DFT (r2SCAN) run on Na4In2PSb (space group Amm2) (remark: without LO-TO splitting) finished: highest zone-center phonon = 215 cm⁻¹
SevenNet-0 (machine-learned potential) run on cubic ordered LaIn0.5Al0.5 (space group Fm-3m) (remark: without LO-TO splitting) finished: highest zone-center phonon = 123 cm⁻¹
DFT-PBEsol run on cubic Al4YZr (space group F-43m) (remark: without LO-TO splitting) finished: highest zone-center phonon = 442 cm⁻¹
SOGGA run on monoclinic Al2AsIn2N3 (space group Pm), biaxially strained by -3% in the (001) plane finished: calculated band gap = 0.0 eV